L21 ScNi$_2$Ga
functional: r2SCAN+rVV10
magnetic moment: 0.0 μ_B/atom

cubic lead titanate
functional: r2SCAN+rVV10
calculated direct band gap: 1.90 eV

FeSi-type OsSi (P213)
functional: r2SCAN meta-GGA
bulk elastic modulus: 224 GPa

brannerite-type magnesium metavanadate
functional: HSE06 hybrid DFT
calculated band gap: 4.1 eV

Ti7VO8(SO4)8 (P1)
functional: HSEsol
remark: the magnetic order is undecided
magnetic moment: 0.0 μ_B/atom

HgBeSe$_2$ (I$\bar{4}$2d)
functional: r2SCAN meta-GGA
formation energy per atom: -0.6 eV/atom

Ti8CN2 (C2/m), dilute Co solute
functional: r2SCAN meta-GGA
enthalpy of solution of Co: 0.73 eV
solution enthalpy ΔH$_{sol}$ of Co at the solid solubility limit: 1.54 eV
Co solute misfit volume ΔV: 5.9 Å^3

chalcopyrite silver aluminum telluride
functional: HSEsol
magnetic moment: 0.0 μ_B/atom

Ca$_2$Zn$_5$Si (Cmcm), (110) facet
functional: r2SCAN meta-GGA
specific surface energy: 1.1 J/m2

Bi$_3$Cd$_5$O$_{12}$ (R$\bar{3}$), (0001) facet
functional: r2SCAN meta-GGA
electron work function: 6.2 eV

orthorhombic ZnSnN2 (Pna21), (120) surface
functional: r2SCAN+rVV10
specific surface energy: 1.8 J/m2

GeVO$_2$ (C2/m)
functional: r2SCAN+U
bulk elastic modulus: 132 GPa

ZrCuGa (P6$_3$/mmc)
functional: r2SCAN meta-GGA
density ρ: 7.54 g/cc
E$_{hull}$ (compound itself excluded from the hull): 24 meV per atom
crystal binding energy relative to isolated atoms: 4.62 eV/atom
electronic density of states at the Fermi level N(E$_F$): 0.75 per eV per atom

ScZrC$_2$ (R$\bar{3}$m)
functional: r2SCAN meta-GGA
shear modulus G: 121 GPa
Young's modulus: 299 GPa

thortveitite-type cadmium pyrovanadate, (110) facet
functional: the study of adsorption in HSE06 (starting from r2SCAN's structures)
hydrogen adsorption energy calculated with the HSE06 hybrid functional: -0.33 eV

half-Heusler MnNiSb (F-43m), (111) surface
functional: r2SCAN meta-GGA
specific surface energy: 1.4 J/m2

Mg2Ga2SeS4 (P-3m1)
functional: evGW0 from r2SCAN
smallest direct gap from eigenvalue self-consistent GW0: 2.21 eV

TlBrF (P4/mbm), (001) facet
functional: r2SCAN+rVV10
remark: perhaps lowered by a distortion
specific surface energy: 0.3 J/m2

CuBeGaSe$_3$ (Cm)
functional: HSE06 hybrid DFT
calculated direct band gap: 1.79 eV
density ρ: 5.16 g/cc
E$_{hull}$ (compound itself excluded from the hull): 28 meV per atom

HfSbH (P$\bar{6}$m2), (10$\bar{1}$1) facet
functional: r2SCAN meta-GGA
remark: may be polar
specific surface energy: 1.1 J/m2

ErScIn$_6$ (P4/mmm)
functional: r2SCAN+rVV10
cell volume per atom: 23 Å³/atom

Ca3IrZn2 (Pnma), (100) surface
functional: DFT (PBEsol)
electron work function: 3.1 eV

cubic magnesium germanide, C at an interstitial site (C$_{i}$)
functional: r2SCAN meta-GGA
partial atomic volume of a single added C atom: 14.1 Å^3
net cell magnetic moment change ΔM for one added C atom: 1.82 μB

Sr$_2$SnSe$_3$F$_2$ (Pnma)
functional: r2SCAN meta-GGA
shear modulus G: 26 GPa
Young's modulus: 65 GPa

AgCuF$_3$ (P2$_1$/c)
functional: r2SCAN+U+rVV10
density ρ: 6.22 g/cc
E$_{hull}$ (compound itself excluded from the hull): -2 meV per atom

B2 YIn
functional: r2SCAN+rVV10
density ρ: 6.49 g/cc
E$_{hull}$ (compound itself excluded from the hull): 8 meV per atom
crystal binding energy relative to isolated atoms: 4.11 eV/atom
electronic density of states at the Fermi level N(E$_F$): 0.45 per eV per atom

Y$_4$GaN$_3$ (P6$_3$/mmc)
functional: r2SCAN+rVV10
shear modulus G: 86 GPa
Young's modulus: 210 GPa

Fe$_{15}$Ge$_8$O$_{36}$ (P$\bar{1}$)
functional: r2SCAN+U
bulk elastic modulus: 143 GPa

Na$_2$ReO$_3$ (P2$_1$/m)
functional: r2SCAN+rVV10
cell volume per atom: 11 Å³/atom

tetragonal strontium nickel tungstate, (101) facet
functional: r2SCAN+U
specific surface energy: 1.2 J/m2

NiTi6N4 (I4/mmm), (001) surface
functional: r2SCAN meta-GGA
remark: on (001), with the saddle 0.12 eV below the gas
ΔE‡_diss from H$_2$O(g) (r²SCAN): 0.00 eV

SrMg$_{15}$Te$_8$S$_8$ (C2)
functional: HSEsol
bandgap calculated with spin–orbit coupling (SOC): 3.04 eV
density ρ: 3.24 g/cc
E$_{hull}$ (compound itself excluded from the hull): 91 meV per atom